First-principles data

FLi6O5P [F-43m] by HSE06 -> electron effective mass 0.65 m_e
CaO8S2Sr [R-3], +1.6% uniaxial deformation along [0001] by WC -> electron effective mass 0.50 m_e
Ta2O5 (tantalum(V) oxide) [Pbam] by PBEsol -> electron effective mass 0.69 m_e
Hf3O18Y4Zr3 [Cm], at a pressure of 7.5 GPa by MS2 (remark: doubtful) -> electron effective mass 0.89 m_e
Al2InP3 [C2/m], at a pressure of 1.5 GPa by TM (remark: doubtful) -> electron effective mass 0.24 m_e
ordered Cs0.4Na0.6Br [C2/m], in the unit cell of Rb2Na3Br5 by mTASK -> electron effective mass 0.66 m_e
Al2C6Cl10N2S4 [P-1], +1% uniaxial deformation along [001] by LDA (remark: doubtful) -> electron effective mass 2.26 m_e
ordered Hf0.75Ti0.25S2 [R-3m] by PBEsol -> electron effective mass 0.51 m_e
Cd7S5SeTe [R3m] by r²SCAN (remark: doubtful: the gap is so narrow that the bands may be inverted) -> electron effective mass 0.12 m_e
C2H6Cl5SeTa [Cmc21], -1% biaxial strain in the (001) plane by r2SCAN+D3(BJ) (remark: doubtful) -> electron effective mass 4.69 m_e
Ag3NO3Se [R3c], +1% uniaxial deformation along [1-100] by PBEsol -> electron effective mass 0.53 m_e
MgZnO2 [P3m1], -1.5% uniaxial strain along [11-20] by LDA+U -> electron effective mass 0.28 m_e
C4H6O2Se2 [P-1], in the unit cell of C4H6O2S2 by HSE06+D3 (remark: doubtful) -> electron effective mass 3.28 m_e
BCu2InSe4 [Aem2] by r²SCAN (remark: doubtful: the gap is so narrow that the bands may be inverted) -> electron effective mass 0.09 m_e
BaO3Pd [P63mc], in the unit cell of CaPdO3 by AM05 -> electron effective mass 1.09 m_e
MgZn4S3Te2 [R3m] by r²SCAN -> electron effective mass 0.18 m_e